Simulation summary

Ti2NbVSi4 (Pmmm, #47) was studied in DFT (r2SCAN), where its V/N equals 14.4 Å³ per atom.
BaCaMnO4 (I4mm, #107) (+1.5% axial strain along [001] at fixed cross-section) was studied in hybrid DFT (HSE06) (remark: doubtful), where its directional harmonic mean hole mass ⟨1/mh*⟩⁻¹ equals 1.133 m0.
NiAg2CuIn2 (P3m1) was studied in DFT (LDA), where its calculated bandgap energy equals 0.00 eV.
Within hybrid DFT (HSE06), Ru8Si (I4/mmm, #139) (+1.2% strain applied along the [110] axis) is found to have a density of states within about 0.2 eV of the Fermi energy of 0.626 states/eV per atom, an E_strain of 2.164 meV/atom and a σ (uniaxial, tension positive) of 4.366 GPa.
Sr2MgNbO6 (C2/m, #12) was studied in DFT-PBEsol, where its density of states within about 0.2 eV of the Fermi energy equals 0.767 states/eV per atom.
Within PET-OMat-S (machine-learned potential), CoPtNi2Si5 (P3m1, #156) is found to have a B0 of 151 GPa.
Within EAM (force field), CoPt3Al12 (P4/mmm, #123) ((001) plane strained biaxially by -1.5%) is found to have a V/N of 15.1 Å³ per atom.
Ru3AgCu4 (P2/m) (on the lattice of Co3AgCu4) was studied in DFT-PBEsol, where its average nearest-neighbor distance ⟨dNN⟩ equals 2.478 Å and its Ru-site bond length averaged over the 12 nearest neighbours equals 2.564 Å.